{"compound": "Y4RuZn3", "space_group": "P4/mmm", "method": "r2SCAN-L", "V/N [Å3/atom]": 21.8}
{"compound": "Zr2Ga", "space_group": "I4/mcm", "method": "DFT-HSE06", "remark": "without LO-TO splitting", "top zone-centre optical mode [cm-1]": 230}
{"compound": "TaB2F8", "space_group": "C2/m", "method": "rVV10", "heat of formation [eV atom⁻¹]": -2.37}
{"compound": "TaSiP", "space_group": "P4/nmm", "method": "HSE03", "V/N [Å3/atom]": 15.0}
{"compound": "MgTaPd6", "space_group": "P4/mmm", "method": "DFT-PBEsol", "remark": "without LO-TO splitting", "top zone-centre optical mode [cm-1]": 260}
{"compound": "Ba2NbSnO6", "space_group": "Fm-3m", "method": "DFT-PBEsol", "density of electronic states g(E) within roughly 0.4 eV on either side of the Fermi level [states/eV per atom]": 0.214, "Hill-averaged shear modulus GH [GPa]": 64.42, "VRH Young's modulus [GPa]": 167.2, "Γ-point frequency of the computational cell's topmost phonon branch [cm-1]": 721.5, "ν (Hill average)": 0.298, "isotropic aggregate VP [km/s]": 5.844}
{"compound": "Cu3VS3Se", "space_group": "R3m", "method": "PET-MAD-S 1.6 (machine-learned potential)", "elastic modulus C44 [GPa]": 32.56, "ν (Hill average)": 0.267, "isotropic aggregate VP [km/s]": 4.282, "transverse acoustic velocity vT in polycrystalline form [km/s]": 2.415, "Debye temperature ΘD from the average sound velocity [K]": 293.5}
{"compound": "CdHgZn2Se4", "space_group": "P-42m", "system": "+4.5% shear strain between [110] and [001]", "method": "DFT-r2SCAN", "ΔE vs. the undeformed cell [meV per atom]": 4.624, "σ_shear [GPa]": 1.279}
{"compound": "In2Bi2Se5", "space_group": "P-3m1", "system": "-3% biaxial strain in the (0001) plane", "method": "rVV10", "lowest zone-centre optic mode frequency (negative when imaginary) [cm-1]": -43.57}
{"compound": "Be", "space_group": "P6_3/mmc", "system": "+5.4% shear strain between [0001] and [11-20]", "method": "MN12-SX", "density of electronic states g(E) within roughly 0.2 eV on either side of the Fermi level [states/eV per atom]": 0.056}
{"compound": "MnP-type NiSi", "system": "-1% biaxial strain in the (100) plane", "method": "DFT-PBEsol", "lowest zone-centre optic mode frequency (negative when imaginary) [cm-1]": 164.2}
{"compound": "Na2BaSrAs2", "space_group": "P-4m2", "method": "PBEsol+D3", "remark": "without LO-TO splitting", "top zone-centre optical mode [cm-1]": 176}
{"compound": "Sn4GeSi3", "space_group": "Pmm2", "method": "PET-OMat-S (machine-learned potential)", "incompressibility [GPa]": 50}
{"compound": "SrCaN4", "space_group": "C2", "method": "HSE03", "V/N [Å3/atom]": 14.2}
{"compound": "SrIrCoSi2", "space_group": "I-4m2", "method": "DFT-HSE06", "incompressibility [GPa]": 95}
{"compound": "V2Ru3Cu", "space_group": "P4/mmm", "method": "DFT-PBEsol", "V/N [Å3/atom]": 12.9}